r²SCAN on HSE06 geometries gives Ti on Hf's site next to interstitial Li in monoclinic HfO2 (P21/c) (charge 0, spin 1/2, about C1 symmetry, nucleus: O with 2 Hf at 2.04 to 2.12 Å, 1 Li at 2.10 Å and 1 Ti at 2.12 Å, 2.12 Å from the atom with the most spin) (remark: in a test radical the isotropic part was over 25% off the all-electron value) an isotropic part of the ¹⁷O hyperfine tensor of -0.35 MHz and a ¹⁷O anisotropic hfi parameter (A∥ − a)/2 of -2.37 MHz.
PBEsol on HSE06 geometries gives substitutional yttrium on the hafnium site (Y<sub>Hf</sub>) in ordered Hf<sub>0.5</sub>Zr<sub>0.5</sub>O<sub>2</sub> (Pc) (polar orthorhombic phase, Hf and Zr in alternate (001) planes, charge +1, spin 1, about C1 symmetry, nucleus: O with 2 Hf at 2.14 to 2.20 Å, 1 Zr at 2.32 Å and 1 O at 2.36 Å, with the most spin) (remark: a lower, rearranged state exists; the defect's images may have set the spin's place) an isotropic part of the ¹⁷O hyperfine tensor of -14.3 MHz, a ¹⁷O anisotropic hfi parameter (A∥ − a)/2 of -35.0 MHz, a ¹⁷O quadrupole coupling constant of -6.21 MHz and a Voronoi atomic spin population ρ of 0.481 electrons.